formula & symmetry & system & functional & result \\
\hline
Zr5S2 & C2/c & (001) surface, 6.4 Å film & r2SCAN & mean distance to the nearest neighbour 2.608 Å; distance between the film's outermost nuclei 5.322 Å; shortest distance between two atoms 2.576 Å \\
Ti₄Co₇Ge₆ & Im3̄m & neutral Ge monovacancy, 34 atoms/cell & HSE06 & density of states within about 0.4 eV of the Fermi level 0.306 states/eV per atom \\